Computed values

crystal, space group, system, theory, remark, migration energy for three-dimensional diffusion [eV], "highest transition-state energy among the impurity hops, referenced to the ground-state impurity–vacancy complex [eV]"
AuAl2 intermetallic, #225, "vacancy-mediated sodium diffusion, substituting for Al, as a complex with a vacant Al site", RPBE on r2SCAN geometries, not checked against measurements; activation energies built on it missed their lab check, 0.90, 0.08